First-principles data

Formula	System	Theory	Remark	Piezoelectric tensor element e31 [C/m2]	Piezoelectric tensor element e32 [C/m2]	Piezoelectric tensor element e15 [C/m2]	Piezoelectric tensor element e24 [C/m2]
polar Pca2₁ Hf<sub>0.5</sub>Zr<sub>0.5</sub>O<sub>2</sub> containing Tm on 12.5% of cation sites together with compensating O-site vacancies on 3.12% of O sites	stress-free, one Hf<sub>14</sub>Zr<sub>14</sub>Tm<sub>4</sub>O<sub>62</sub> SQS, monodomain, 1 = long axis, 3 = polarization direction with fluorite as the nonpolar reference	DFT-LDA	not checked against measurements	0.67	-1.04	0.31	0.95